{"compound": "AsB4N3", "space_group": "Pmm2, no. 25", "system": "Ge atom occupying a B lattice site (GeB) (next to 4 N), 6.25% Ge-doped", "method": "GFN1-xTB (tight binding)", "DOS within ~0.4 eV of E_F [states/eV per atom]": 0.102}
{"compound": "GeSiSn2", "space_group": "R3m, no. 160", "system": "In atom occupying a Sn lattice site (InSn) (next to 1 Si and 3 Sn), substitution level 1/14", "method": "DFT (PBEsol)", "DOS within ~0.4 eV of E_F [states/eV per atom]": 0.214}